Calculated properties

the second intermediate in the aqueous cleavage of the Si-N bond of Si(NHSiH3)2(NH2)-NH2 (a cluster model of silicon nitride) by F⁻ with NH4⁺, 3 further explicit waters, etchant at 1 mol/L, its parts already together, associative path; at this point: adduct by B3LYP-D4/C-PCM -> Si-N distance (bond to the leaving group) 1.995 Å, Si-F distance (new bond) 1.739 Å, angle between the new bond and the bond to the leaving group 179 degrees
the second intermediate in the aqueous cleavage of the Si-N bond of SiF2-NH in the ring SiF2NH(SiH2NH) (a cluster model of silicon nitride) by H3PO4, 3 further explicit waters, etchant at 1 mol/L, associative path; at this point: adduct by B3LYP-D4/C-PCM -> Si-N distance (bond to the leaving group) 2.069 Å, Si-O distance (new bond) 1.657 Å, angle between the new bond and the bond to the leaving group 88 degrees